First-principles data

Formula  Space group  Functional  Remark  Total magnetic moment per atom [μ_B/atom]
LiFe2NbO6  R3, No. 146  r2SCAN+U  -  0.00
YNbCo4B4  P4/mmm, No. 123  DFT (r2SCAN)  -  0.00
NaPd2H2  I4/mmm, No. 139  DFT (r2SCAN)  -  0.00
TaVO5  Cmcm, No. 63  DFT (r2SCAN)  -  0.00
Cs2PbGeBr6  P-3m1  r2SCAN+rVV10  -  0.00
BaCaBi2  P21/m  r2SCAN+rVV10  -  0.00
HgZn3  P-6m2, No. 187  DFT (r2SCAN)  -  0.00
HgBr2  I-42d  HSE06+D3  -  0.00
La2Ni2I  P-6m2  DFT (r2SCAN)  -  0.00
LiBa2NiN2  Pmmm, No. 47  DFT (r2SCAN)  -  0.00
ZnC4O4  I-4, No. 82  r2SCAN+rVV10  -  0.00
SrB2H6  R3m, No. 160  r2SCAN+rVV10  -  0.00
Te2I  Pmmm, No. 47  optB86b-vdW  -  0.00
UIr3B2  P6/mmm, No. 191  DFT (r2SCAN)  the magnetic order is undecided  0.00
AgBe2InTe4  I-4, No. 82  DFT (r2SCAN)  -  0.00
TlZnMoO4(OH)  Pnma, No. 62  r2SCAN+rVV10  -  0.00